Task: estimate the CHGNet 0.3.0 (machine-learned potential) result for delafossite AgInO2 (R-3m) (+4.5% biaxial strain in the (0001) plane, other dimensions held).
Answer: strain energy per atom 31.63 meV per atom and mean biaxial stress (tension positive) 6.517 GPa

Task: estimate the SevenNet-l3i5 (machine-learned potential) result for MgHgS2 (No. 115) (biaxial ε_∥ = +2%, (001) plane).
Answer: strain energy per atom 2.593 meV per atom and mean biaxial stress (tension positive) 0.825 GPa

Task: estimate the PW91 result for hexagonal diamond Si (+3% (0001) biaxial strain, out-of-plane dimension fixed).
Answer: strain energy per atom 24.64 meV per atom and mean biaxial stress (tension positive) 5.886 GPa

Task: estimate the PBEsol result for gray antimony (Sb) (+0.5% [1-100] uniaxial strain).
Answer: strain energy per atom 0.141 meV per atom and applied uniaxial stress (σ > 0 for tension) 0.289 GPa

Q: What does MEAM (force field) give for zinc-blende SiC (biaxial ε_∥ = -1.2%, (001) plane)?
A: The strain energy per atom is 4.121 meV per atom and the mean biaxial stress (tension positive) is -5.380 GPa.

Task: estimate the PET-OMat-S (machine-learned potential) result for α-AlF3 (biaxial ε_∥ = +3%, (0001) plane) (remark: doubtful).
Answer: strain energy per atom 2.437 meV per atom and mean biaxial stress (tension positive) 1.921 GPa

Q: What does PBEsol give for delafossite ScCuO2 (No. 166) (biaxial ε_∥ = +1%, (10-10) plane)?
A: The strain energy per atom is 2.434 meV per atom and the mean biaxial stress (tension positive) is 3.268 GPa.

Q: What does PBEsol give for rock-salt PbSe (+1.5% [001] uniaxial strain)?
A: The strain energy per atom is 2.485 meV per atom and the applied uniaxial stress (σ > 0 for tension) is 1.869 GPa.